Crystal; System; Theory; Hydrogen–chlorine distance for the bond that the reaction forms [angstrom]; H–Cl Mayer BO (bond made in the reaction)
product complex for the gas-phase silylation reaction RhCl3 + SiHCl3 → Rh(SiCl3)Cl2 + HCl; spin singlet; ωB97X-D3(BJ); 1.30; 0.90
reactant complex of the gas-phase reaction HfCp2Cl2 + Si(NH2)4 → Hf(NHSi(NH2)3)Cp2Cl + HCl; "singlet; second reactant: a molecular model of an amino group; surface modeled: silicon nitride"; ωB97X-D3(BJ); 2.47; 0.02